DFT results

According to r2SCAN+rVV10, GeAs2Te4 [R-3m] has an average volume per atom of 27.5 Å^3/atom.
According to DFT-HSE06, Pb3CdO4 [P63/m] has a calculated energy gap of 3.43 eV.
According to DFT-r2SCAN, LiTeF5 [I4] has a net magnetic moment μ of 0.00 μ_B/atom.
According to DFT-r2SCAN, Cs2PdCl4 [P4/mmm] has an optical dielectric constant of 2.61.
According to r2SCAN+rVV10, averaged at 300 K, Ag2SrSiSe4 [I222] has a mean hole effective mass m_h* of 0.35 m_0.
According to the Bethe-Salpeter equation (on r2SCAN's bands), LiB2CN [Pmma] has a Bethe-Salpeter binding energy E_b of the first singlet exciton of 0.136 eV, an energy difference ΔE between the first non-dark singlet state and the lowest singlet state of 136 meV and an energy of the lowest singlet exciton relative to the lowest triplet of 27.4 meV.
According to HSE06+D3, matlockite-type PbIF has a calculated smallest direct band-gap energy E_g,dir of 2.48 eV and a theoretical density of 7.73 g/cm^3.
According to isotropic Eliashberg theory in PBEsol, Cu2ZrS4 [P-3m1] has an isotropic Migdal–Eliashberg critical temperature of 0.3 K.